| compound | symmetry | case | theory | remark | result |
|---|---|---|---|---|---|
| zinc-blende ZnS | No. 216 | - | DFT-r2SCAN | no self-trapped carrier was found | hole self-trapping energy 0.00 eV |
| monoclinic CoNi3Si4 (cobalt nickel silicide) | No. 11 | (10-2) face, nonmagnetic calculation | DFT-r2SCAN | - | E_vac − EF 5.1 eV |